Computed values

[r2SCAN, with a core hole] BiSeBr (bismuth selenide bromide) (Pnma), element: Se: mean Se 3d5/2 BE (with core hole) = 52.76 eV, largest Se 3d5/2 core-level shift between any two sites = 0.00 eV